DFT results

In2Ga3AlN6 (Cm), (001) plane strained biaxially by +1.5% by PBEsol => longest Ga bond length in the first coordination shell 2.033 Å, lattice strain perpendicular to the (001) planes -1.206 %
Ga3AlAs4 (Cm), -0.5% biaxial strain in the (001) plane by PBEsol => longest Ga bond length in the first coordination shell 2.451 Å, lattice strain perpendicular to the (001) planes 0.378 %
Sc4Ga3BN8 (Pm), at 1.5 GPa by PBE => longest Ga bond length in the first coordination shell 2.121 Å, volumetric strain -1.064 %
InGaS3 (C2/m), -2% biaxial strain in the (100) plane by PBE => longest Ga bond length in the first coordination shell 2.316 Å, lattice strain perpendicular to the (100) planes 6.047 %
In3GaAl2Sb6 (Cm), (100) plane strained biaxially by +1.6% by PBEsol => longest Ga bond length in the first coordination shell 2.739 Å, lattice strain perpendicular to the (100) planes -0.990 %
Al2Ga2P3As (Pm), +1.6% uniaxial strain along [100] by PBEsol => longest Ga bond length in the first coordination shell 2.468 Å, mean strain normal to the load axis -0.295 %
ScAlGa6O12 (P1) by PBE => longest Ga bond length in the first coordination shell 2.270 Å
LiGaAsCl (I212121), -1% biaxial strain in the (010) plane by PBE (remark: doubtful) => longest Ga bond length in the first coordination shell 2.649 Å
Tl2Ga2SbBi3 (Pm), (001) plane strained biaxially by -3.6% by PBEsol => longest Ga bond length in the first coordination shell 3.131 Å
GaAl3O6 (Cm), +1% biaxial strain in the (100) plane by PBE => longest Ga bond length in the first coordination shell 2.106 Å, lattice strain perpendicular to the (100) planes -1.096 %
In3GaTe2Se2 (F222), P = 1.5 GPa by r2SCAN => longest Ga bond length in the first coordination shell 3.478 Å, volumetric strain -5.286 %
Ga3Al3N5As (Cm), (010) plane strained biaxially by +2% by PBE => longest Ga bond length in the first coordination shell 2.092 Å, lattice strain perpendicular to the (010) planes -1.625 %
Ga3Al3NAs5 (Pmm2) by PBE => longest Ga bond length in the first coordination shell 2.460 Å
CuGaO2 (Cmc21), (001) plane strained biaxially by +0.5% by rev-vdW-DF2 => longest Ga bond length in the first coordination shell 2.000 Å, lattice strain perpendicular to the (001) planes -0.655 %
Ga2PAs (Pmn21), -1% biaxial strain in the (001) plane by r2SCAN => longest Ga bond length in the first coordination shell 2.442 Å, lattice strain perpendicular to the (001) planes 0.853 %